Calculated properties

Within ωB97M-V//ωB97X-D3(BJ), gaseous WCl5(OH2) (name: aquapentachlorotungsten) (remark: not checked against measurements; far from the other functionals) is found to have a vertical ionization energy of 8.69 eV.
gaseous AlCl(NEt2) (name: chloro(diethylamido)aluminium) was studied in r2SCAN-D4//ωB97X-D3(BJ) (remark: not checked against measurements), where its vertical ionization energy equals 7.83 eV, its adiabatic ionization energy equals 6.51 eV, its vertical electron affinity equals 0.94 eV, its adiabatic electron affinity equals 1.56 eV and its anion vertical detachment energy equals 2.00 eV.
gaseous WO(OMe) (name: methoxooxotungsten) was studied in B2GP-PLYP-D3(BJ)//ωB97X-D3(BJ) (remark: not checked against measurements), where its vertical ionization energy equals 8.37 eV and its vertical electron affinity equals 1.31 eV.
gaseous Ru(CO)(PF3) (name: carbonyl(trifluorophosphine)ruthenium) was studied in ωB97M-V//ωB97X-D3(BJ) (remark: not checked against measurements; a ground state's spin is unsure), where its vertical ionization energy equals 7.52 eV, its adiabatic ionization energy equals 7.15 eV, its vertical electron affinity equals 0.97 eV and its adiabatic electron affinity equals 1.56 eV.
gaseous AcOH (name: acetic acid) was studied in B2GP-PLYP-D3(BJ)//ωB97X-D3(BJ), where its vertical ionization energy equals 10.89 eV and its adiabatic ionization energy equals 10.54 eV.
gaseous Ru(EtCp) (name: (ethylcyclopentadienyl)ruthenium) was studied in ωB97M-V//ωB97X-D3(BJ), where its vertical ionization energy equals 5.55 eV.
Within B2GP-PLYP-D3(BJ)//ωB97X-D3(BJ), gaseous BiMe3 (name: trimethylbismuth) (remark: not checked against measurements) is found to have a vertical ionization energy of 8.35 eV.
gaseous IrO (name: iridium monoxide) was studied in PBE0-D3(BJ)//ωB97X-D3(BJ) (remark: not checked against measurements; a ground state's spin is unsure), where its vertical ionization energy equals 9.28 eV and its adiabatic ionization energy equals 9.28 eV.
Within B2GP-PLYP-D3(BJ)//ωB97X-D3(BJ), gaseous Si(NEt2) (name: (diethylamido)silicon) (remark: not checked against measurements) is found to have a vertical ionization energy of 6.26 eV and an adiabatic ionization energy of 6.05 eV.
Within PBE0-D3(BJ)//ωB97X-D3(BJ), gaseous SiFBr2I (name: dibromofluoroiodosilane) is found to have a vertical ionization energy of 9.91 eV and an adiabatic ionization energy of 9.75 eV.
gaseous Ga(NMe3) (name: (trimethylamine)gallium) was studied in PBE0-D3(BJ)//ωB97X-D3(BJ) (remark: not checked against measurements), where its vertical ionization energy equals 4.80 eV and its adiabatic ionization energy equals 4.76 eV.
Within r2SCAN-D4//ωB97X-D3(BJ), gaseous Rh(acac)(C2H4)2 (name: (acetylacetonato)bis(ethylene)rhodium) (remark: not checked against measurements) is found to have a vertical ionization energy of 7.21 eV, an adiabatic ionization energy of 7.07 eV, an adiabatic electron affinity of 0.34 eV and an anion vertical detachment energy of 2.34 eV.
Within PBE0-D3(BJ)//ωB97X-D3(BJ), gaseous Ta(NH2)4 (name: tetraamidotantalum) (remark: not checked against measurements) is found to have a vertical ionization energy of 5.65 eV and an adiabatic ionization energy of 4.94 eV.
Within B2GP-PLYP-D3(BJ)//ωB97X-D3(BJ), gaseous GeMe2Br2 (name: dibromodimethylgermane) (remark: not checked against measurements) is found to have a vertical ionization energy of 10.00 eV, an adiabatic ionization energy of 9.51 eV, an adiabatic electron affinity of 0.86 eV and an anion vertical detachment energy of 2.60 eV.
Within CCSD(T)//ωB97X-D3(BJ), gaseous ZnEt(NCO) (name: ethyl(isocyanato)zinc) (remark: not checked against measurements; an electronic state is unsure) is found to have a vertical ionization energy of 10.43 eV.
Within PBE0-D3(BJ)//ωB97X-D3(BJ), gaseous MoCl5(OMe2) (name: pentachloro(dimethyl ether)molybdenum) (remark: not checked against measurements) is found to have a vertical ionization energy of 8.72 eV, an adiabatic ionization energy of 8.59 eV, a vertical electron affinity of 3.51 eV, an adiabatic electron affinity of 3.82 eV and an anion vertical detachment energy of 3.97 eV.